{"compound": "reaction Ti(CH3CH(CH2)O)(CH3CH(CH3)O)* → Ti(CH3CH(CH3)O)* + CH3CH(CH2)O* on Si/Ti-terminated C54-TiSi2(131) (axes a < b < c)", "method": "harmonic transition-state theory on optB88-vdW//rev-vdW-DF2", "remark": "the same calculation in rev-vdW-DF2 missed its lab check on barriers; the barrier may be too low, as DFT didn't follow the whole path", "log10 of the rate constant of the forward reaction in s⁻¹ at 200 °C": -3.9, "log10 of the rate constant of the forward reaction in s⁻¹ at 300 °C": -1.0, "log10 of the rate constant of the forward reaction in s⁻¹ at 400 °C": 1.1, "log10(k_rev/s⁻¹) at 300 °C, per site at unit coverages": 7.1}
{"compound": "gaseous Sb(vinyl)⁻", "system": "doublet, anion of: vinylantimony", "method": "ωB97X-D3(BJ)", "Hirshfeld partial charge on antimony [e]": -0.59, "sum of Hirshfeld atomic charges over the vinyl group [e]": -0.41, "Hirshfeld atomic spin population of antimony": 0.93, "Hirshfeld spin density on the vinyl ligand": 0.07}
{"compound": "subsurface interstitial H under the Sc-terminated ScSi(010) surface", "system": "axes c < a < b, 1.7 H atoms/nm², most stable site 2.15 to 4.3 Å deep", "method": "RPBE on rescaled rev-vdW-DF2 geometries", "remark": "the same calculation in rev-vdW-DF2 missed its lab check on pure metals", "absorption energy per H atom with respect to H2 gas (negative when exothermic) [eV]": 0.01, "relative energy vs. surface H [eV]": 0.24}
{"compound": "the gas-phase abstraction AlCl3 + SiCl3 → AlCl2 + SiCl4", "method": "transition-state theory with Eckart tunneling on PBE0-D3(BJ)//ωB97X-D3(BJ)", "decadic logarithm of the reaction rate constant in cm³ per molecule per second at 100 °C in the high-pressure limit": -18.6, "decadic logarithm of the reaction rate constant in cm³ per molecule per second at 200 °C in the high-pressure limit": -17.8, "decadic logarithm of the reaction rate constant in cm³ per molecule per second at 300 °C in the high-pressure limit": -17.3, "decadic logarithm of the reaction rate constant in cm³ per molecule per second at 400 °C in the high-pressure limit": -17.0}
{"compound": "cleavage of the Si-N bond in Si(OH)3-NH2 (Si3N4 cluster model) by aqueous HF in the presence of H3PO4", "system": "3 further explicit waters, etchant at 1 mol/L, its parts already together, associative path", "method": "ωB97M-V/SMD//B3LYP-D4", "remark": "this method missed its lab check; the change with temperature is unreliable; ωB97M-V's Si-N barriers are far below those from measured etch rates", "ΔG‡(80 °C, largest rise from reactants or any earlier minimum) [kJ mol⁻¹]": 23.8, "log10 of the Eyring rate constant per bond (s⁻¹) at 80 °C and 1 M preassociated etchant": 9.3, "ΔG‡(160 °C, largest rise from reactants or any earlier minimum) [kJ mol⁻¹]": 29.8, "log10 of the Eyring rate constant per bond (s⁻¹) at 160 °C and 1 M preassociated etchant": 9.4}
{"compound": "free-standing (001) slab of tetragonal (P42/nmc) Hf0.5Zr0.5O2 with 6 cation layers", "system": "indexed on a 3.6 × 3.6 × 5.2 Å cell, Hf and Zr in alternate planes, at -1.5% biaxial strain, bare", "method": "r2SCAN+rVV10", "remark": "not checked against measurements", "mean cation–anion bond length in cation layer 1 (numbered from the surface, average of the two faces) [Å]": 2.038, "mean cation–anion bond length in cation layer 2 (numbered from the surface, average of the two faces) [Å]": 2.098, "mean cation–anion bond length in cation layer 3 (numbered from the surface, average of the two faces) [Å]": 2.117}
{"compound": "C on the S sublattice in 2D Janus WSSe (2H, free-standing monolayer)", "method": "dielectric-dependent range-separated hybrid r2SCAN", "remark": "such values missed their lab check", "acceptor level (0/−1) above Ev [eV]": 1.65, "acceptor level (0/−1) below Ec [eV]": 1.11, "(0/-1) transition level referenced to vacuum [eV]": -4.46, "double acceptor level (−1/−2) above Ev [eV]": 2.88, "double acceptor level (−1/−2) below Ec [eV]": -0.12, "(-1/-2) transition level referenced to vacuum [eV]": -3.23}
{"compound": "an adatom of Pd on free-standing monolayer 2H-WSe2", "method": "HSE06", "remark": "such values missed their lab check", "donor level (+1/0) above Ev [eV]": -0.29, "donor level (+1/0) below Ec [eV]": 2.37, "(+1/0) transition level referenced to vacuum [eV]": -5.77}
{"compound": "diamond cubic Si", "space_group": "Fd-3m", "system": "Ir on Si's site, charge +1, no free-carrier scattering, 1e20 defects/cm³", "method": "HSE06 (partly with r2SCAN force constants) + T-matrix and Boltzmann transport", "remark": "the same calculation in r2SCAN missed its lab check on dopants that give free carriers; from a small supercell, whose images affect the defect strongly", "LTC at 300 K with the defect modelled solely by its mass difference ΔM [W/(m·K)]": 61.9, "κL (300 K, defect IFC perturbation only) [W/(m·K)]": 138}
{"compound": "bare Ru(0001)", "system": "band of the rock of CH3 bonded to Ru and Si (mixed with the rock of CH3 bonded to Si; the 3rd highest in wavenumber of 3 such; 3 modes per cell) at the reacting site before the step Cl* + SiMe3* → SiMe3Cl (earlier: SiMe3Cl dissociates at its bond to Cl), 1.0 nm² cell", "method": "r2SCAN+rVV10", "remark": "such values missed their lab check in r2SCAN+rVV10", "intensity-weighted band center in the harmonic approximation [cm-1]": 706, "harmonic wavenumber ν̃ of the deuterated analogue (D instead of H) [cm-1]": 523}
{"compound": "zinc-blende SiGe", "space_group": "F-43m", "system": "B on Ge's site next to a vacancy of Si, an ordered alloy, net spin 2 μB at charge -1 and 1 μB at charge -2", "method": "HSE06", "remark": "the spin is unsure; the pair isn't bound at some charges", "double acceptor level (−1/−2) above Ev [eV]": 0.86, "double acceptor level (−1/−2) below Ec [eV]": 0.23}
{"compound": "polar o-Hf0.5Zr0.5O2 with 3.12% of the cations replaced by Cd and 1.56% of the O sites left vacant as compensation", "system": "stress-free, one quasi-random Zr16Hf15CdO63 cell, uniform polarization reversal through the tetragonal structure", "method": "r2SCAN+rVV10", "remark": "this method missed its lab check; real films switch at far lower fields", "theoretical intrinsic coercivity from the steepest slope of the polarization-reversal path, forward [MV/cm]": 11.2, "intrinsic coercive field from max. dE/dP along the path, backward switching [MV/cm]": 10.0}
{"compound": "adsorbate-free Cu (111) facet", "system": "Cl atom (bonded to 3 Cu of the surface) of reacted POCl3 (split into Cl2OP (on Cu) and Cl (on Cu)), coverage 1.14 per nm²", "method": "r2SCAN on r2SCAN+rVV10 geometries", "remark": "other products may be lower", "ground-state q_Bader(Cl) [e]": -0.53, "atoms-in-molecules (AIM) charge on Cl with the core vacancy present and its charge counted [e]": -0.02, "ΔN_Bader of the adsorbate (core-hole state minus ground state, overestimates charge transfer)": 0.55}
{"compound": "monolayer MoS2 on a polar monolayer of CuGaP2Se6", "system": "2×2 on 1×1 cells, the polar layer strained to fit, as the polar layer's dipole switches from away from MoS2 to toward it", "method": "HSE06-D3(BJ) on r2SCAN+rVV10 geometries", "remark": "not checked against measurements", "variation of the out-of-plane electrostatic potential step Δφ (upper vacuum minus lower vacuum) [V]": 0.679}
{"compound": "non-crystalline In-Zn oxide of metal composition In:Zn = 1:3", "system": "O atom (neighbours Zn at 1.95 Å (which has 4 O), Zn at 2.01 Å (4 O), Zn at 2.01 Å (3 O), In at 2.08 Å (5 O); 2.77 Å from the defect) at an O vacancy (charge 0; the missing O was bonded to 1 In and 3 Zn; nearest metals Zn at 1.6 Å, Zn at 1.8 Å, In at 1.9 Å, Zn at 3.1 Å and Zn at 3.2 Å)", "method": "r2SCAN", "remark": "not checked against measurements; a learned potential made the glass; it may ionize in a larger cell; with the core hole its sign may differ", "initial-state O 1s core-level shift (CLS) from the mean O binding energy in the defect-free film [eV]": 0.13, "defect-induced initial-state shift in the O 1s binding energy of the same atom [eV]": 0.27}
{"compound": "AlRu", "space_group": "Pm-3m, No. 221", "system": "in biaxial tension in (100), equal strains in the plane, free along its normal", "method": "RPBE", "remark": "past the first instability in r2SCAN", "mean in-plane Cauchy stress at a biaxial strain of 12% [GPa]": 25.8, "mean in-plane Cauchy stress at a biaxial strain of 14% [GPa]": 27.5, "mean in-plane Cauchy stress at a biaxial strain of 16% [GPa]": 28.4, "mean in-plane Cauchy stress at a biaxial strain of 18% [GPa]": 27.5}